Simulation summary

Task: estimate the hybrid DFT (HSE06) result for K6Ag6BrF23 (Cm).
Answer: calculated electronic band gap 2.4 eV

Task: estimate the hybrid DFT (HSE06) result for Ba3LuSnTaO9 (P3m1).
Answer: calculated electronic band gap 5.5 eV

Q: What does DFT (r2SCAN) give for WMo2N6 (P1)?
A: The calculated electronic band gap is 0.0 eV.

Q: What does DFT (r2SCAN) give for Mn3Ni4Ge (P4/mmm)?
A: The calculated electronic band gap is 0.0 eV.

Q: What does r2SCAN+U give for Sr3MnAsF5 (R-3m)?
A: The calculated electronic band gap is 1.6 eV.

Task: estimate the hybrid DFT (HSE06) result for Co2OBr2 (Fddd).
Answer: calculated electronic band gap 3.3 eV

Task: estimate the DFT (r2SCAN) result for TiNiGe (P63mc).
Answer: calculated electronic band gap 0.2 eV

Task: estimate the hybrid DFT (HSE06) result for CoN2 (Pa-3).
Answer: calculated electronic band gap 0.0 eV

Task: estimate the DFT (r2SCAN) result for ScIn3O3 (R3).
Answer: calculated electronic band gap 0.0 eV

Q: What does hybrid DFT (HSE06) give for Cs4SnGe8 (Pmn21)?
A: The calculated electronic band gap is 2.1 eV.

Q: What does DFT (r2SCAN) give for InNbO4 (Pnc2)?
A: The calculated electronic band gap is 3.8 eV.

Q: What does DFT (r2SCAN) give for GaAlBN3 (P21)?
A: The calculated electronic band gap is 2.7 eV.

Q: What does hybrid DFT (HSE06) give for CsPt2Al (I-42d)?
A: The calculated electronic band gap is 0.5 eV.

Q: What does DFT (r2SCAN) give for Sc2Si (P4/nmm)?
A: The calculated electronic band gap is 0.0 eV.

Task: estimate the hybrid DFT (HSE06) result for In4C4PH12F13 (R3m).
Answer: calculated electronic band gap 1.1 eV

Q: What does DFT (r2SCAN) give for Ir2PdGe (Immm)?
A: The calculated electronic band gap is 0.0 eV.